DFT results

Y$_{2}$CS (P6$_{3}$/mmc) / HSE / volume: 19.1 Å³ per atom
LiCa8Mn15Sb16 (Cm) / r2SCAN+rVV10 / density: 4.96 g cm⁻³ / E$_{hull}$ (compound itself excluded from the hull): 4 meV/atom / cohesive energy: 3.54 eV/atom / electronic DOS g(E$_{F}$): 0.13 per eV per atom
YbAG (Yb$_{3}$Al$_{5}$O$_{12}$) / HSE06+D3 / calculated E$_{g}$ (direct): 5.18 eV / calculated band gap including spin-orbit coupling: 4.89 eV / density: 6.80 g cm⁻³ / E$_{hull}$ (compound itself excluded from the hull): -8 meV/atom; vs measured: density 6.62 g/cm³ (garnet)
KNd(SO$_{4}$)$_{2}$ (C2/m) / HSE (remark: 4f levels left out) / calculated E$_{g}$ (direct): 7.42 eV